Relaxed structures from a DFT study of (2,4-dimethylpentadienyl)(ethylcyclopentadienyl)ruthenium adsorbed on β-Si3N4(0001) with 6.0 NH2 and 6.0 NH per nm²

They can include metastable forms and reference structures, such as a clean host or a free molecule. Learned potentials proposed many of the starting structures, and made any amorphous part.

A slab (C14H65N69RuSi45), relaxed in r2SCAN+rVV10 with the first 60 atoms held:
194
Lattice="13.1581 0 0 -6.5791 11.3953 0 0 0 33" pbc="T T F"
H 10.907 0.976 5
H 6.859 1.361 5
H 1.971 1.461 5
H 4.328 4.775 5
H 0.28 5.159 5
H 8.55 5.26 5
H -2.251 8.573 5
H 6.859 8.957 5
H 1.971 9.058 5
H 4.546 1.866 5.36
H -0.657 2.727 5.36
H 9.268 3.005 5.359
H -2.033 5.664 5.36
H 5.922 6.525 5.36
H 2.689 6.803 5.359
H 4.546 9.463 5.36
H -0.657 10.323 5.36
H -3.89 10.602 5.359
N 8.772 0 6.197
Si 10.487 0.212 6.197
Si 7.731 1.379 6.197
Si 1.52 2.207 6.197
N -0.203 2.392 6.197
N 4.609 2.426 6.197
N 8.752 2.779 6.197
N 2.193 3.798 6.197
Si 3.908 4.011 6.197
Si 1.152 5.177 6.197
Si 8.099 6.006 6.197
N -1.97 6.225 6.197
N 6.376 6.191 6.197
N 2.173 6.577 6.197
N -4.386 7.597 6.197
Si -2.672 7.809 6.197
Si 7.731 8.975 6.197
Si 1.52 9.804 6.197
N -0.203 9.989 6.197
N 4.609 10.023 6.197
N -4.406 10.375 6.197
N 4.386 0 7.649
N 10.985 1.02 7.649
N 1.97 1.372 7.649
N 6.782 1.406 7.649
Si 5.059 1.591 7.649
Si -1.152 2.42 7.649
Si 9.251 3.586 7.649
N -2.193 3.799 7.649
N 4.406 4.818 7.649
N 0.203 5.205 7.649
N 8.549 5.171 7.649
Si -1.52 5.389 7.649
Si 5.427 6.218 7.649
Si 2.672 7.384 7.649
N 4.386 7.597 7.649
N -2.173 8.617 7.649
N 1.97 8.969 7.649
N 6.782 9.003 7.649
Si 5.059 9.188 7.649
Si -1.152 10.017 7.649
Si -3.908 11.183 7.649
N 8.772 -0.001 9.133
Si 10.493 0.201 9.103
Si 7.738 1.39 9.102
Si 1.505 2.208 9.102
N -0.22 2.391 9.096
N 4.618 2.413 9.095
N 8.76 2.792 9.095
N 2.192 3.799 9.131
Si 3.913 3.999 9.103
Si 1.158 5.19 9.101
Si 8.085 6.006 9.102
N -1.964 6.211 9.093
N 6.36 6.189 9.096
N 2.182 6.59 9.094
N -4.387 7.596 9.133
Si -2.665 7.797 9.102
Si 7.737 8.987 9.102
Si 1.506 9.804 9.103
N -0.219 9.989 9.095
N 4.616 10.01 9.095
N -4.399 10.389 9.095
N 4.386 0.002 10.649
N 10.99 1.002 10.559
N 1.952 1.377 10.556
N 6.796 1.421 10.558
Si 5.075 1.589 10.557
Si -1.161 2.406 10.56
Si 9.247 3.6 10.557
N -2.192 3.797 10.65
N 4.41 4.8 10.558
N 0.216 5.223 10.553
N 8.528 5.172 10.558
Si -1.504 5.385 10.553
Si 5.414 6.205 10.556
Si 2.667 7.398 10.556
N 4.386 7.596 10.647
N -2.169 8.601 10.556
N 1.95 8.971 10.558
N 6.793 9.017 10.556
Si 5.073 9.183 10.555
Si -1.165 10.007 10.556
Si -3.913 11.2 10.557
N -0.156 2.416 11.945
N 4.566 2.453 11.94
N 8.757 2.724 11.941
N -2.045 6.248 11.926
N 6.417 6.218 11.941
N 2.182 6.517 11.937
N -0.159 10.02 11.939
N 4.559 10.046 11.938
N -4.406 10.321 11.936
Si 10.476 0.224 12.02
Si 7.724 1.362 12.021
Si 1.539 2.207 12.023
Si 3.897 4.025 12.023
Si 1.144 5.159 12.02
Si 8.111 6.009 12.017
Si -2.692 7.828 12.016
Si 7.718 8.963 12.02
Si 1.535 9.804 12.02
N 2.193 3.796 12.188
N 8.763 7.599 12.185
N 2.192 11.393 12.187
H 4.144 1.818 12.616
H 9.517 2.672 12.62
H -0.485 3.111 12.616
H -2.48 5.612 12.593
H 2.943 6.464 12.614
H 6.076 6.896 12.622
H 4.144 9.412 12.62
H -3.654 10.279 12.623
H -0.495 10.704 12.617
N 10.918 1.123 13.431
N 6.723 1.294 13.428
N 2.118 1.369 13.418
N 4.334 4.925 13.433
N 0.1 5.109 13.377
N 8.668 5.177 13.436
H -0.609 5.827 13.412
N -2.242 8.725 13.423
N 6.719 8.896 13.431
N 2.091 8.965 13.427
H 8.355 4.221 13.541
H 1.802 8.003 13.538
H -1.263 8.948 13.532
H 1.799 0.424 13.575
H 11.899 1.333 13.554
H 6.051 2.036 13.56
H 5.313 5.125 13.577
H 6.055 9.646 13.562
H 10.51 0.77 14.287
H 7.217 1.082 14.284
H 2.135 1.904 14.274
H 3.885 4.614 14.284
H 0.479 4.925 14.297
H 8.512 5.705 14.285
H -2.638 8.382 14.288
H 7.227 8.701 14.283
H 2.013 9.486 14.289
H -2.264 5.744 15.109
H 0.363 2.792 15.32
H -0.116 7.334 15.375
H 1.881 3.814 15.546
H -1.425 2.795 15.568
C -0.45 3.005 16.002
C -1.819 6.061 16.042
H 2.42 5.459 16.083
C -0.679 6.895 16.187
C 1.815 4.582 16.308
Ru -0.21 4.898 17.02
C -0.342 2.785 17.407
C -2.244 5.668 17.351
H 10.066 5.038 17.578
C -0.395 7.022 17.583
H 10.746 2.282 17.651
C 1.726 4.247 17.694
H 0.404 7.607 18.016
H 11.864 1.044 18.216
C 11.695 2.125 18.165
C 0.748 3.318 18.165
C -1.363 6.26 18.314
H 2.809 5.971 18.366
C 2.567 4.966 18.714
H 3.513 4.437 18.862
H 11.608 2.502 19.186
H 0.686 3.194 19.244
H 2.066 5.042 19.681
C -1.514 6.212 19.801
H -3.406 7.273 19.884
H -1.932 5.244 20.091
H -1.995 8.314 20.055
H -0.526 6.279 20.267
C -2.409 7.34 20.321
H -2.508 7.295 21.407
